First-principles data

Compound, Symmetry, System, Functional, Remark, Result
ordered ZrI2.5Cl0.5, "Amm2, #38", "Te atom occupying an I lattice site (Te_I) (site 2 of 3), 5% Te", LDA, doubtful, net spin magnetic moment per cell 0.001 Bohr magnetons; maximum site-projected spin moment 0.001 Bohr magnetons
Pt2Si3, P63/mmc, "Ti substituting for Si (4-fold site), 1 in 18", LDA, doubtful: it includes the strain energy of another functional's geometry, substitutional energy -0.44 eV
FeCoPBr, "Pmm2, #25", "freestanding sheet, 3 layers", rev-vdW-DF2, -, calculated energy band gap 0.00 eV
HfFePtAl, "F-43m, #216", "(110) surface, 4.4 Å film", PBEsol, -, work function φ 4.16 eV
MgAcReO6, P312, "(11-20) surface, 5.2 Å film", HSEsol, -, calculated minimum direct band gap 2.807 eV
Sn4Sb3Te, "Cmmm, #65", -, HSE06, -, density of states within about 0.4 eV of the Fermi energy 0.415 states/eV per atom
TiNb2N3, "P-6m2, #187", "(11-20) surface, 5.8 Å film", r²SCAN, -, average nearest-neighbor distance 2.060 Å; slab thickness between the outermost nuclei 4.230 Å; minimum interatomic distance 1.951 Å
MnCoGe, P63/mmc, "(10-10) surface, 3.5 Å film", HSE06, -, density of states within about 0.2 eV of the Fermi energy 0.397 states/eV per atom; DOS spin polarization near E_F 10.85 %; maximum site-projected spin moment 4.002 Bohr magnetons
ScPtPdZn, I-4m2, -, PBEsol, -, volume per atom 15.3 Å^3/atom
InAlAsSb, "P3m1, #156", "neutral As antisite on the Sb site (As_Sb) (next to 4 In), 32-atom cell, from the pure elements", PBEsol, -, E_f -0.42 eV
WSTe, "P6_3mc, #186", "freestanding sheet, 2 layers", HSE06@PBE, doubtful, electron affinity χ 2.76 eV
CoNi2Al2, "I4/mmm, #139", "(001) surface, 21.5 Å film", HSE06, -, work function φ 4.68 eV